Computed values

| formula | space group | system | functional | remark | result | expt. |
|---|---|---|---|---|---|---|
| HfTiWN<sub>3</sub> | P3m1 | - | WC | - | DOS within ~0.2 eV of E<sub>F</sub> 0.435 states/eV per atom | - |
| B2 RhAl | Pm-3m | - | DFT (PBE) | - | DOS within ~0.2 eV of E<sub>F</sub> 0.286 states/eV per atom; mean carrier speed at the Fermi energy 5.500 10⁵ m/s | - |
| ReFeAs | P-62m | at 2.5 GPa | DFT (PBEsol) | - | DOS within ~0.2 eV of E<sub>F</sub> 0.720 states/eV per atom; spin polarization near E<sub>F</sub> 22.43 %; largest single-site spin moment (m<sub>max</sub>) 0.326 μB | - |
| rutile tantalum(IV) oxide | P4<sub>2</sub>/mnm | biaxially strained by -0.5% in the (001) plane | DFT (PBE) | - | DOS within ~0.2 eV of E<sub>F</sub> 0.417 states/eV per atom; strain energy E<sub>s</sub> 0.768 meV per atom; ⟨σ<sub>∥</sub>⟩ (tension positive) -2.017 GPa | - |
| Cr<sub>3</sub>Nb<sub>2</sub>N<sub>5</sub> | R-3m | at p = 3 GPa | DFT-LDA | - | DOS within ~0.2 eV of E<sub>F</sub> 0.501 states/eV per atom; spin polarization near E<sub>F</sub> -10.69 %; largest single-site spin moment (m<sub>max</sub>) 1.900 μB | - |
| TiWS<sub>3</sub>Se | P3m1 | - | DFT-LDA | - | DOS within ~0.2 eV of E<sub>F</sub> 0.264 states/eV per atom | - |
| ZrPtGeSi | Pm | - | DFT (PBEsol) | - | DOS within ~0.2 eV of E<sub>F</sub> 0.505 states/eV per atom | - |
| B2 CoFe | Pm-3m | - | AM05 | - | DOS within ~0.2 eV of E<sub>F</sub> 0.728 states/eV per atom; mean carrier speed at the Fermi energy 3.786 10⁵ m/s; spin polarization near E<sub>F</sub> -57.14 %; largest single-site spin moment (m<sub>max</sub>) 2.769 μB | ordered moment = 2.8 μB (for Fe, ordered alloy, approximate, neutron diffraction and magnetization) |
| InBSb<sub>2</sub> | R3m | - | DFT (PBEsol) | - | DOS within ~0.2 eV of E<sub>F</sub> 0.221 states/eV per atom; mean carrier speed at the Fermi energy 4.692 10⁵ m/s | - |
| infinite-layer CaCuO<sub>2</sub> | - | - | DFT (PBE) | - | DOS within ~0.2 eV of E<sub>F</sub> 0.172 states/eV per atom; mean carrier speed at the Fermi energy 6.755 10⁵ m/s | - |
| rocksalt cadmium(II) selenide | - | - | optB88-vdW | doubtful | DOS within ~0.2 eV of E<sub>F</sub> 0.185 states/eV per atom | - |
| NbRu | R-3m | - | DFT (PBEsol) | - | DOS within ~0.2 eV of E<sub>F</sub> 1.240 states/eV per atom; mean carrier speed at the Fermi energy 4.334 10⁵ m/s | - |
| Ga<sub>3</sub>AlN<sub>2</sub>As<sub>2</sub> | Cmm2 | biaxially strained by -1% in the (001) plane | PBE+D3 | - | DOS within ~0.2 eV of E<sub>F</sub> 0.145 states/eV per atom; strain energy E<sub>s</sub> 1.857 meV per atom; ⟨σ<sub>∥</sub>⟩ (tension positive) -1.517 GPa | - |
| BiAlO3 | Pmm2 | - | DFT (PBE) | doubtful | DOS within ~0.2 eV of E<sub>F</sub> 0.103 states/eV per atom | - |
| Nb<sub>2</sub>MoWS<sub>8</sub> | - | two-dimensional (2D) nanosheet | GFN1-xTB (tight binding) | - | DOS within ~0.2 eV of E<sub>F</sub> 0.740 states/eV per atom | - |
| hcp elemental magnesium | - | at p = 1 GPa | RPBE | - | DOS within ~0.2 eV of E<sub>F</sub> 0.429 states/eV per atom; directionally averaged bare plasma frequency 7.586 eV; in-plane Drude plasma frequency 7.400 eV; free-carrier plasma energy in the c direction 7.944 eV; ρ<sub>0λ</sub> averaged over transport directions 9.762 10⁻¹⁶ Ω m²; product of resistivity and electron mean free path in the ab plane 10.05 10⁻¹⁶ Ω m² | - |
| HfNbB<sub>2</sub> | Pmn2<sub>1</sub> | - | DFT (PBE) | - | DOS within ~0.2 eV of E<sub>F</sub> 0.341 states/eV per atom | - |
| Pt2Si | I4/mmm | - | DFT (PBE) | - | DOS within ~0.2 eV of E<sub>F</sub> 0.253 states/eV per atom; mean carrier speed at the Fermi energy 10.44 10⁵ m/s | - |
| L12 HfRh<sub>3</sub> | - | - | DFT (PBE) | - | DOS within ~0.2 eV of E<sub>F</sub> 0.940 states/eV per atom; mean carrier speed at the Fermi energy 4.079 10⁵ m/s | - |
| AuAlNI | R3m | - | r2SCAN+D3(BJ) | - | DOS within ~0.2 eV of E<sub>F</sub> 0.284 states/eV per atom; mean carrier speed at the Fermi energy 7.301 10⁵ m/s | - |
| Pt<sub>2</sub>CuAl<sub>6</sub> | I4/mmm | biaxially strained by -0.75% in the (001) plane | revPBE | - | DOS within ~0.2 eV of E<sub>F</sub> 0.361 states/eV per atom | - |
| α-tin(II) oxide | - | biaxially strained by -1.2% in the (001) plane | r2SCAN+D3(BJ) | - | DOS within ~0.2 eV of E<sub>F</sub> 0.042 states/eV per atom; strain energy E<sub>s</sub> 3.396 meV per atom; ⟨σ<sub>∥</sub>⟩ (tension positive) -2.416 GPa | - |
| PbGe<sub>3</sub> | P-4m2 | with the lattice vectors of SnGe<sub>3</sub> | PBEsol+SOC | doubtful | DOS within ~0.2 eV of E<sub>F</sub> 0.104 states/eV per atom | - |
| Sc2YN3 | P-3m1 | on the lattice of Sc2InN3 | DFT (PBEsol) | - | DOS within ~0.2 eV of E<sub>F</sub> 0.035 states/eV per atom | - |